Q: What does PBE+D3(BJ) give for a two-dimensional (2D) nanosheet of In2SeTe (R3m) (3L)?
A: The cleavage energy is 0.31 J/m².

Q: What does rev-vdW-DF2 give for a sheet of Sc2Ge2S5 (P-3m1) (2 layers)?
A: The cleavage energy is 0.29 J/m².

Task: estimate the PBE result for NTiZr (Cmmm).
Answer: mean density of states in a window of roughly ±0.2 eV centred on E_F 0.542 states/eV per atom

Task: estimate the LAK result for Pt3Al (P4/mbm).
Answer: mean density of states in a window of roughly ±0.4 eV centred on E_F 0.494 states/eV per atom

Task: estimate the PBE result for the (001) surface of δ′-Ti2N (I41/amd) (11.0 Å film).
Answer: mean density of states in a window of roughly ±0.2 eV centred on E_F 0.639 states/eV per atom

Task: estimate the PET-OMAD-S (machine-learned potential) result for GeN4Si2 (Pm).
Answer: ΔH_f -0.89 eV per atom

Q: What does PET-OMat-S (machine-learned potential) give for MoNiSi (F-43m)?
A: The mean atomic volume is 14.5 Å^3/atom.

Task: estimate the SCAN result for β-quartz BeF2 (remark: doubtful: it includes the strain energy of another functional's geometry).
Answer: ΔH_f -3.53 eV per atom
In experiments on BeF2 (β, cristobalite), the formation enthalpy is -244.7 kcal/mol (298 K).

Q: What does HSE03 give for a vanadium dopant on a titanium site in Mg3O7Ti2 (Cmc21) (25% V-doped) (remark: doubtful)?
A: The calculated widest DOS gap near the Fermi level E_F is 2.542 eV.

Task: estimate the r²SCAN+D3(BJ) result for neutral aluminum on the gallium site in AlAsGaN (P3m1) (36-site supercell, all Δμ = 0 relative to the elemental phases) (remark: doubtful: it includes the strain energy of another functional's geometry).
Answer: ΔE_f -1.23 eV

Q: What does r2SCAN give for neutral silicon on the phosphorus site (site 1 of 3) in a sheet of PSi (cell size N_atoms = 36) (remark: doubtful)?
A: The ionization potential is 5.90 eV.

Task: estimate the PBE result for a neutral magnesium-site vacancy in wurtzite MgTe (-0.5% biaxial strain in the (0001) plane, 36-atom supercell).
Answer: calculated widest DOS gap near the Fermi level E_F 2.152 eV and calculated E_LUMO − E_HOMO 0.000 eV
Measurements on undoped MgTe (β, wurtzite, P63mc) find a band gap of 3.49 eV (direct).